First-principles data

DFT (PBEsol) predicts that HfZr2TaMo2 (Imm2) (-1.5% biaxial strain in the (001) plane) has a longest Zr–neighbour distance in the first coordination sphere of 3.244 Å and a strain perpendicular to the (001) plane of 1.744 %.
DFT (PBE) gives ZrTi3O8 (C222) (+3% biaxial strain in the (010) plane) a longest Zr–neighbour distance in the first coordination sphere of 2.101 Å and a strain perpendicular to the (010) plane of -3.777 %.
DFT (PBEsol) predicts that KScZr2O6 (Pmm2) (at 3 GPa) has a longest Zr–neighbour distance in the first coordination sphere of 2.093 Å and a volumetric change of -3.207 %.